Calculated properties

[mBJ] Na2TlNbO4 in I-42m, +2% biaxial strain in the (110) plane, other dimensions held: hole effective mass (harmonic mean over directions) = 2.401 mₑ
[rVV10] rhombohedral HfTeHI in R3m, #160, [1-100]–[0001] shear strain: +2.25%: hole effective mass (harmonic mean over directions) = 0.621 mₑ, E_strained − E_unstrained = 0.386 meV atom⁻¹, tangential stress = 0.247 GPa
[PBEsol+D3(BJ)] In4Al2P3As3 in P3m1: hole effective mass (harmonic mean over directions) = 0.117 mₑ
[r2SCAN] orthorhombic RaAg2SiS4 in I222, #23, [010]–[001] shear strain: +2.4%: hole effective mass (harmonic mean over directions) = 0.477 mₑ, E_strained − E_unstrained = 0.506 meV atom⁻¹, tangential stress = 0.294 GPa
[HSE06+D3(BJ)] monoclinic C2H8N4O3 in P2_1/c, #14 (remark: doubtful): hole effective mass (harmonic mean over directions) = 6.902 mₑ
[r2SCAN] BeCdSnO4 in P-42c: hole effective mass (harmonic mean over directions) = 1.382 mₑ, energy relative to the ordered I-4 structure = 35.74 meV atom⁻¹
[HSEsol] C10H8Cl2CuI2N2 in P-1, +1.5% uniaxial strain along [100]: hole effective mass (harmonic mean over directions) = 1.550 mₑ, largest on-site spin moment = 0.658 μB
[PBEsol] orthorhombic ordered Sc0.6In0.2Ga0.2N in Imm2, #44, ε_biax = -4.5% in the (001) plane, all other strains zero: hole effective mass (harmonic mean over directions) = 0.461 mₑ, E_strained − E_unstrained = 80.48 meV atom⁻¹, half-trace of the in-plane stress tensor (compression negative) = -28.05 GPa
[PBEsol] rhombohedral KClF6 in R-3m, #166, under biaxial strain of +1.6% in the (11-20) plane (remark: doubtful): hole effective mass (harmonic mean over directions) = 4.508 mₑ
[PBEsol] orthorhombic In2AlSb3 in Imm2, #44 (remark: doubtful: the gap is so narrow that the bands may be inverted): hole effective mass (harmonic mean over directions) = 0.044 mₑ
[GLLB-SC] ilmenite-type calcium stannate, under biaxial strain of -1.5% in the (0001) plane (remark: doubtful): hole effective mass (harmonic mean over directions) = 2.872 mₑ
[BEEF-vdW] triclinic C8H12O4 in P-1, #2 (remark: doubtful): hole effective mass (harmonic mean over directions) = 3.279 mₑ
[vdW-DF2] tetragonal OCl2 in I4_1/amd, #141, at 0.5 GPa: hole effective mass (harmonic mean over directions) = 1.772 mₑ
[PBEsol] monoclinic BaSnSb2O8 in C2/m, #12 (remark: doubtful): hole effective mass (harmonic mean over directions) = 2.405 mₑ
[SOGGA11] monoclinic C12H8AgN5O3 in C2, #5: hole effective mass (harmonic mean over directions) = 4.965 mₑ
[r²SCAN+D3(BJ)] C12H8O4S4 in C2221, +1.2% biaxial strain in the (001) plane (remark: doubtful): hole effective mass (harmonic mean over directions) = 8.775 mₑ